Within r2SCAN, interstitial B (B_{i}) in NTa in No. 187 (another low site, B next to 3 N, 1.70 Å from the nearest ideal N site) is found to have a B vibrational energy ħω (lowest of three modes, frozen host lattice) of 82 meV, an intermediate ħω of the three localized B modes in a rigid host lattice of 86 meV and an energy of the highest of the three local vibrational modes of B in a frozen host lattice of 86 meV.
The bound B–vacancy pair, with the vacancy on the Ti site, in SiTi in No. 62 (B next to 3 Si and 6 Ti, host Si displaced off the lattice sites) was studied in r2SCAN, where its B vibrational energy ħω (lowest of three modes, frozen host lattice) equals 47 meV, its intermediate ħω of the three localized B modes in a rigid host lattice equals 60 meV and its energy of the highest of the three local vibrational modes of B in a frozen host lattice equals 76 meV.
Within r2SCAN, B migration by the interstitial mechanism in NiAl in Pm-3m (at the highest saddle for diffusion in three dimensions, B next to 4 Ni and 2 Al) is found to have a lower vibrational energy ħω of B perpendicular to the migration path (host atoms fixed) of 72 meV and an upper local-mode energy ħω_⊥ of boron transverse to the path (frozen host) of 109 meV.
The bound B–vacancy pair, with the vacancy on the Co site, in AlCo in No. 221 (B next to 8 Al and 6 Co) was studied in r2SCAN (remark: run without spin, though r2SCAN would give the crystal moments), where its B vibrational energy ħω (lowest of three modes, frozen host lattice) equals 33 meV, its intermediate ħω of the three localized B modes in a rigid host lattice equals 33 meV and its energy of the highest of the three local vibrational modes of B in a frozen host lattice equals 33 meV.
B diffusing interstitially in Rh in No. 225 (at the highest saddle for diffusion in three dimensions, B next to 4 Rh) was studied in r2SCAN, where its lower vibrational energy ħω of B perpendicular to the migration path (host atoms fixed) equals 85 meV and its upper local-mode energy ħω_⊥ of boron transverse to the path (frozen host) equals 85 meV.